SiH2Me2 adsorbed on hydroxylated α-Al2O3(0001), with 15.3 bridging OH per nm², coverage 0.73 per nm², intact
functional: HSE06-D3//r2SCAN+rVV10
remark: not checked against measurements
E_ads (negative for stable adsorption): -0.50 eV

inward diffusion of F at the Si-terminated tetragonal MoSi2(112) surface, the most weakly bound atom of an adsorbed layer of 4.8 F atoms/nm² (4 per cell), with the others left on the surface, from its most stable site on the surface to that up to 2.15 Å deep
functional: rev-vdW-DF2
remark: not checked against measurements; the saddle leads to a state with a displaced host atom
attempt frequency at 300 °C: 3.7e+12 s⁻¹

the gas-phase dissociative ionization e⁻ + GaCl2I → GaCl2 + I⁺ + 2 e⁻
functional: B2GP-PLYP-D3(BJ)//ωB97X-D3(BJ)
remark: not checked against measurements
thermodynamic energy threshold E_thr at 0 K: 13.21 eV

(0001)-oriented wurtzite AlN between short-circuited silicon-terminated CoSi2(111) electrodes, abrupt single-domain model, 8 cation planes across the film, CoSi2 (Fm-3m fluorite) lattice-matched to the film by strain
functional: LDA on r2SCAN+rVV10 geometries
remark: not checked against measurements; an electrode reconstructed
out-of-plane electric field in the film (negative when opposite to the polarization): 2.4 MV/cm

h-boron nitride (P6_3/mmc), vacancy–H defect pair (V_N–H_i), at the measured lattice, charge +1, spin 1/2, about Cs symmetry, nucleus: B with 3 N at 1.44 to 1.49 Å, 2.43 Å from the atom with the most spin, mean of 2 alike
functional: PBEsol on HSE06 geometries
remark: this charge is never the stable one
isotropic ¹¹B hyperfine coupling constant: 6.10 MHz
A_dip(¹¹B) (A∥ = A_iso + 2A_dip): 0.89 MHz
nuclear quadrupole coupling constant of ¹¹B: 3.29 MHz
spin-up minus spin-down electron count in the atom's Voronoi cell: 0.006 electrons

reaction Mo(C2H4)(CO)(g) + e⁻ → Mo(C2H4)⁻(g) + CO(g)
functional: ωB97M-V//ωB97X-D3(BJ)
remark: not checked against measurements; a ground state's spin is unsure; spin-contaminated
thermodynamic energy threshold E_thr at 0 K: 0.53 eV

gas-phase ion-pair formation e⁻ + VO(OMe)3 → V(OMe)3⁺ + O⁻ + e⁻
functional: B2GP-PLYP-D3(BJ)//ωB97X-D3(BJ)
remark: not checked against measurements
thermodynamic energy threshold E_thr at 0 K: 11.82 eV

the reaction SiF2* → SiF* + F* on Ru/Si-terminated CsCl-type RuSi(110)
functional: harmonic transition-state theory on r2SCAN+rVV10//rev-vdW-DF2
remark: the same calculation in rev-vdW-DF2 missed its lab check on barriers; no saddle, and the path may rise further
log10 of the forward rate coefficient in s⁻¹ at 200 °C: 2.5
log10 of the forward rate coefficient in s⁻¹ at 300 °C: 4.3
log10 of the forward rate coefficient in s⁻¹ at 400 °C: 5.5
log10 of the reverse reaction rate per site in s⁻¹ at unit coverages and 300 °C: 11.7
log₁₀ of the surface reaction probability per collision from the gas phase at 300 °C: 0.0